First-principles data

the gas-phase dissociative ionization e⁻ + tBuCOOH → (CH3)2CC(O)OH + CH3⁺ + 2 e⁻, parent molecule: pivalic acid by r2SCAN-D4//ωB97X-D3(BJ) -> thermochemical threshold energy at 0 K 13.01 eV
the gas-phase dissociative electron attachment e⁻ + 1,2,4,5-C6H2F4 → C6HF4 (SMILES Fc1[c]c(F)c(F)cc1F) + H⁻, parent molecule: 1,2,4,5-tetrafluorobenzene by ωB97M-V//ωB97X-D3(BJ) (remark: not checked against measurements) -> thermochemical threshold energy at 0 K 4.32 eV
gas-phase dissociative ionization e⁻ + AlF3(SMe2) → AlF2(SMe2)⁺ + F + 2 e⁻ by B2GP-PLYP-D3(BJ)//ωB97X-D3(BJ) (remark: not checked against measurements) -> thermochemical threshold energy at 0 K 13.07 eV
gas-phase dissociative ionization e⁻ + SnCl(NMe2)2 → Sn(NMe2)2⁺ + Cl + 2 e⁻ by r2SCAN-D4//ωB97X-D3(BJ) (remark: not checked against measurements) -> thermochemical threshold energy at 0 K 9.44 eV
gas-phase dissociative electron attachment e⁻ + C2H3F → CH2=CF + H⁻, parent molecule: fluoroethylene by B2GP-PLYP-D3(BJ)//ωB97X-D3(BJ) (remark: not checked against measurements) -> thermochemical threshold energy at 0 K 4.22 eV
the gas-phase dissociative electron attachment e⁻ + Zr(CH2SiMe3)Cl3 → ZrCl3 + CH2SiMe3⁻ by PBE0-D3(BJ)//ωB97X-D3(BJ) (remark: not checked against measurements) -> thermochemical threshold energy at 0 K 2.41 eV
gas-phase dissociative electron attachment e⁻ + MgCp(NCO) → Mg(NCO)⁻ + Cp by B2GP-PLYP-D3(BJ)//ωB97X-D3(BJ) (remark: not checked against measurements) -> thermochemical threshold energy at 0 K 2.06 eV
gas-phase dissociative ionization e⁻ + CF2=C=CF2 → C3F3 + F⁺ + 2 e⁻, parent molecule: tetrafluoroallene by PBE0-D3(BJ)//ωB97X-D3(BJ) -> thermochemical threshold energy at 0 K 22.41 eV
gas-phase dissociative electron attachment e⁻ + CuMe → Cu + CH3⁻ by ωB97M-V//ωB97X-D3(BJ) (remark: not checked against measurements) -> thermochemical threshold energy at 0 K 2.39 eV
ion-pair production in the gas phase (e + RuOBr → RuBr⁺ + O⁻ + e) by PBE0-D3(BJ)//ωB97X-D3(BJ) (remark: not checked against measurements; a ground state's spin is unsure) -> thermochemical threshold energy at 0 K 11.22 eV
OH⁻ + TiF2 fragmentation channel in DEA to gaseous TiF2(OH) by PBE0-D3(BJ)//ωB97X-D3(BJ) (remark: not checked against measurements) -> thermochemical threshold energy at 0 K 3.47 eV
dissociative electron capture by gaseous GeFI to give GeF⁻ and atomic iodine by PBE0-D3(BJ)//ωB97X-D3(BJ) (remark: not checked against measurements) -> thermochemical threshold energy at 0 K 1.89 eV
I atom loss on electron ionization of gas-phase SnH2I (giving the loosely bound complex SnH2⁺ and 2e⁻) by PBE0-D3(BJ)//ωB97X-D3(BJ) (remark: not checked against measurements) -> thermochemical threshold energy at 0 K 9.61 eV
gas-phase dissociative ionization e⁻ + SbH2(vinyl) → SbH(vinyl) + H⁺ + 2 e⁻ by B2GP-PLYP-D3(BJ)//ωB97X-D3(BJ) (remark: not checked against measurements) -> thermochemical threshold energy at 0 K 16.23 eV
gas-phase ion-pair formation e⁻ + Ti(C5Me5)(OMe)2 → Ti(OMe)2⁺ + C5Me5⁻ + e⁻ by B2GP-PLYP-D3(BJ)//ωB97X-D3(BJ) (remark: not checked against measurements) -> thermochemical threshold energy at 0 K 9.05 eV
gas-phase dissociative ionization e⁻ + Ti(vinyl)4 → Ti(vinyl)3 + C2H3⁺ + 2 e⁻ by r2SCAN-D4//ωB97X-D3(BJ) (remark: not checked against measurements) -> thermochemical threshold energy at 0 K 11.30 eV